DFT results

InSiTe3, sheet by GGA-PBEsol -> electron affinity (EA) 4.37 eV
B2NSb, two-dimensional structure, both in-plane lattice constants changed by +0.75% by PBE0@PBE -> electron affinity (EA) 3.70 eV
Sn2SeTe, two-dimensional structure, both in-plane lattice constants changed by +1% by vdW-DF3-opt2 -> electron affinity (EA) 3.61 eV
In3GaTe4, two-dimensional structure by rSCAN (remark: doubtful) -> electron affinity (EA) 4.07 eV
chromium(III) oxide chloride, two-dimensional structure, ΔL/L0 = +1% along the in-plane direction orthogonal to a shortest lattice vector, other dimensions clamped by HSE06 hybrid DFT -> electron affinity (EA) 4.32 eV
TiSn3Se8, two-dimensional structure, uniaxially strained in-plane by +1.5%, normal to a shortest lattice vector by r²SCAN+D3(BJ) -> electron affinity (EA) 5.91 eV
GeSbGaTe4, sheet by HSE06 hybrid DFT (remark: doubtful) -> electron affinity (EA) 4.58 eV
zirconium triselenide, two-dimensional structure, both in-plane lattice constants changed by +1.2% by DFT-LDA -> electron affinity (EA) 5.23 eV